First-principles data

crystal, space group, functional, perceptual lightness L*, CIELAB red-green coordinate a*, color parameter b*, chroma C*
B4BaIr4, P42/n, r2SCAN meta-GGA, 74, 0.00, 1, 1
Ge2OSc2Sr2, I4/mmm, r2SCAN meta-GGA, 68, 1, -5, 5
Ir2Nb2Y, I4/mmm, r2SCAN meta-GGA, 74, -2, 1, 2
Hf2GaGe, P21/m, r2SCAN meta-GGA, 74, 1, 1, 1
SrCa4Rh, Immm, r2SCAN meta-GGA, 79, 3, 9, 10
Al3Pd2PtZr3, P-62m, r2SCAN meta-GGA, 80, 1, 3, 3
Y3PtAgAuIn3, P-6, r2SCAN meta-GGA, 78, 4, 7, 8
C14 Laves phase Re2Sm, -, r2SCAN meta-GGA, 82, -1, 4, 4